{"formula": "B2OsSc", "sg": "Pnma, orthorhombic", "xc": "r2SCAN meta-GGA", "reflectivity (450 nm) [%]": 46, "reflectivity (550 nm) [%]": 48, "reflectivity (633 nm) [%]": 53, "reflectivity (650 nm) [%]": 53}
{"formula": "SSe3Te4Y8", "sg": "R-3m, rhombohedral", "xc": "r2SCAN+rVV10", "reflectivity (450 nm) [%]": 23, "reflectivity (550 nm) [%]": 41, "reflectivity (633 nm) [%]": 50, "reflectivity (650 nm) [%]": 52}
{"formula": "Al3Mo2V2", "sg": "R-3m, rhombohedral", "xc": "r2SCAN meta-GGA", "reflectivity (450 nm) [%]": 53, "reflectivity (550 nm) [%]": 60, "reflectivity (633 nm) [%]": 56, "reflectivity (650 nm) [%]": 56}
{"formula": "In4MgY5", "sg": "P4/mmm, tetragonal", "xc": "r2SCAN meta-GGA", "reflectivity (450 nm) [%]": 58, "reflectivity (550 nm) [%]": 60, "reflectivity (633 nm) [%]": 60, "reflectivity (650 nm) [%]": 60}
{"formula": "D03 Co3Fe", "xc": "r2SCAN meta-GGA", "reflectivity (450 nm) [%]": 50, "reflectivity (550 nm) [%]": 57, "reflectivity (633 nm) [%]": 55, "reflectivity (650 nm) [%]": 54}
{"formula": "Ge3La2Ru", "sg": "Fmmm, orthorhombic", "xc": "r2SCAN meta-GGA", "reflectivity (450 nm) [%]": 44, "reflectivity (550 nm) [%]": 48, "reflectivity (633 nm) [%]": 48, "reflectivity (650 nm) [%]": 48}
{"formula": "AlMg2Pd5", "sg": "Pbam, orthorhombic", "xc": "r2SCAN meta-GGA", "reflectivity (450 nm) [%]": 58, "reflectivity (550 nm) [%]": 63, "reflectivity (633 nm) [%]": 68, "reflectivity (650 nm) [%]": 69}
{"formula": "TbNiAl", "sg": "P-62m", "xc": "r2SCAN meta-GGA", "reflectivity (450 nm) [%]": 54, "reflectivity (550 nm) [%]": 55, "reflectivity (633 nm) [%]": 52, "reflectivity (650 nm) [%]": 52}
{"formula": "CrSn2", "sg": "Fddd", "xc": "r2SCAN meta-GGA", "reflectivity (450 nm) [%]": 62, "reflectivity (550 nm) [%]": 61, "reflectivity (633 nm) [%]": 63, "reflectivity (650 nm) [%]": 63}
{"formula": "AgAu2Zn2", "sg": "P4/mbm, tetragonal", "xc": "r2SCAN meta-GGA", "reflectivity (450 nm) [%]": 71, "reflectivity (550 nm) [%]": 72, "reflectivity (633 nm) [%]": 73, "reflectivity (650 nm) [%]": 73}
{"formula": "GaS4Sc8", "sg": "I4/m, tetragonal", "xc": "r2SCAN meta-GGA", "reflectivity (450 nm) [%]": 42, "reflectivity (550 nm) [%]": 43, "reflectivity (633 nm) [%]": 47, "reflectivity (650 nm) [%]": 47}
{"formula": "AlAuMoTi", "sg": "Pmmm, orthorhombic", "xc": "r2SCAN meta-GGA", "reflectivity (450 nm) [%]": 52, "reflectivity (550 nm) [%]": 50, "reflectivity (633 nm) [%]": 53, "reflectivity (650 nm) [%]": 55}
{"formula": "MoPt2", "sg": "I4/mmm", "xc": "r2SCAN meta-GGA", "reflectivity (450 nm) [%]": 57, "reflectivity (550 nm) [%]": 63, "reflectivity (633 nm) [%]": 69, "reflectivity (650 nm) [%]": 69}
{"formula": "ScZr2Cu", "sg": "P4mm", "xc": "r2SCAN meta-GGA", "reflectivity (450 nm) [%]": 54, "reflectivity (550 nm) [%]": 55, "reflectivity (633 nm) [%]": 59, "reflectivity (650 nm) [%]": 60}
{"formula": "CaLa4Pt4", "sg": "I4/m", "xc": "r2SCAN meta-GGA", "reflectivity (450 nm) [%]": 23, "reflectivity (550 nm) [%]": 54, "reflectivity (633 nm) [%]": 62, "reflectivity (650 nm) [%]": 64}
{"formula": "BTa4Te8", "sg": "Pbam, orthorhombic", "xc": "r2SCAN+rVV10", "reflectivity (450 nm) [%]": 41, "reflectivity (550 nm) [%]": 39, "reflectivity (633 nm) [%]": 37, "reflectivity (650 nm) [%]": 37}
{"formula": "Mn4NbZn", "sg": "F-43m, cubic", "xc": "r2SCAN meta-GGA", "reflectivity (450 nm) [%]": 58, "reflectivity (550 nm) [%]": 63, "reflectivity (633 nm) [%]": 65, "reflectivity (650 nm) [%]": 65}
{"formula": "Al2Nb3Pt4", "sg": "C2/m, monoclinic", "xc": "r2SCAN meta-GGA", "reflectivity (450 nm) [%]": 60, "reflectivity (550 nm) [%]": 59, "reflectivity (633 nm) [%]": 61, "reflectivity (650 nm) [%]": 62}
{"formula": "Ga2RuV5", "sg": "P-4m2, tetragonal", "xc": "r2SCAN meta-GGA", "reflectivity (450 nm) [%]": 60, "reflectivity (550 nm) [%]": 59, "reflectivity (633 nm) [%]": 61, "reflectivity (650 nm) [%]": 61}
{"formula": "Ir3Rh2V3", "sg": "Immm, orthorhombic", "xc": "r2SCAN meta-GGA", "reflectivity (450 nm) [%]": 68, "reflectivity (550 nm) [%]": 68, "reflectivity (633 nm) [%]": 67, "reflectivity (650 nm) [%]": 66}
{"formula": "Tb9Sb5O5", "sg": "P4/n", "xc": "r2SCAN meta-GGA", "reflectivity (450 nm) [%]": 37, "reflectivity (550 nm) [%]": 35, "reflectivity (633 nm) [%]": 32, "reflectivity (650 nm) [%]": 31}
{"formula": "PSb2Ti4", "sg": "Pbam, orthorhombic", "xc": "r2SCAN meta-GGA", "reflectivity (450 nm) [%]": 42, "reflectivity (550 nm) [%]": 48, "reflectivity (633 nm) [%]": 49, "reflectivity (650 nm) [%]": 49}
{"formula": "MnPd5Sb", "sg": "P4/mmm, tetragonal", "xc": "r2SCAN meta-GGA", "reflectivity (450 nm) [%]": 58, "reflectivity (550 nm) [%]": 60, "reflectivity (633 nm) [%]": 64, "reflectivity (650 nm) [%]": 64}
{"formula": "P2Rh7Y3", "sg": "Cmmm, orthorhombic", "xc": "r2SCAN meta-GGA", "reflectivity (450 nm) [%]": 55, "reflectivity (550 nm) [%]": 58, "reflectivity (633 nm) [%]": 59, "reflectivity (650 nm) [%]": 59}
{"formula": "HoPtGe", "sg": "Pnma", "xc": "r2SCAN meta-GGA", "reflectivity (450 nm) [%]": 38, "reflectivity (550 nm) [%]": 44, "reflectivity (633 nm) [%]": 43, "reflectivity (650 nm) [%]": 43}
{"formula": "Ba2Pd17", "sg": "R-3m, rhombohedral", "xc": "r2SCAN meta-GGA", "reflectivity (450 nm) [%]": 51, "reflectivity (550 nm) [%]": 57, "reflectivity (633 nm) [%]": 61, "reflectivity (650 nm) [%]": 62}
{"formula": "CaLa3Sb4", "sg": "Pm-3m, cubic", "xc": "r2SCAN+rVV10", "reflectivity (450 nm) [%]": 34, "reflectivity (550 nm) [%]": 30, "reflectivity (633 nm) [%]": 29, "reflectivity (650 nm) [%]": 30}
{"formula": "Ca3In8", "sg": "C2/m, monoclinic", "xc": "r2SCAN meta-GGA", "reflectivity (450 nm) [%]": 66, "reflectivity (550 nm) [%]": 67, "reflectivity (633 nm) [%]": 68, "reflectivity (650 nm) [%]": 68}
{"formula": "trigonal H3Tm", "xc": "r2SCAN meta-GGA", "reflectivity (450 nm) [%]": 28, "reflectivity (550 nm) [%]": 26, "reflectivity (633 nm) [%]": 24, "reflectivity (650 nm) [%]": 24}
{"formula": "tetragonal AsCuMn", "xc": "r2SCAN meta-GGA", "reflectivity (450 nm) [%]": 50, "reflectivity (550 nm) [%]": 53, "reflectivity (633 nm) [%]": 53, "reflectivity (650 nm) [%]": 53}
{"formula": "Ca8CuMg2", "sg": "C2/m, monoclinic", "xc": "r2SCAN meta-GGA", "reflectivity (450 nm) [%]": 52, "reflectivity (550 nm) [%]": 66, "reflectivity (633 nm) [%]": 72, "reflectivity (650 nm) [%]": 72}
{"formula": "Pt7ZnSi2", "sg": "I4/mmm", "xc": "r2SCAN meta-GGA", "reflectivity (450 nm) [%]": 57, "reflectivity (550 nm) [%]": 62, "reflectivity (633 nm) [%]": 63, "reflectivity (650 nm) [%]": 62}